{"compound": "WMo3SeTe7", "space_group": "P3m1", "system": "+1.5% uniaxial strain along [11-20]", "method": "rev-vdW-DF2", "cell length a [Å]": 3.510, "c-axis lattice parameter [Å]": 27.80, "density [g/cm3]": 8.010, "average distance from each atom to its closest neighbor [Å]": 2.700, "shortest W–neighbor distance in the first coordination shell [Å]": 2.727, "largest W–ligand distance in the first coordination shell [Å]": 2.740}
{"compound": "monoclinic As₅Ga₈P₃", "space_group": "P2, #3", "system": "uniaxial strain ε = -0.75% along [100]", "method": "r²SCAN", "cell length a [Å]": 7.840, "unit-cell parameter b [Å]": 5.599, "c-axis lattice parameter [Å]": 8.812, "density [g/cm3]": 4.912, "average distance from each atom to its closest neighbor [Å]": 2.392, "shortest P–neighbor distance in the first coordination shell [Å]": 2.365}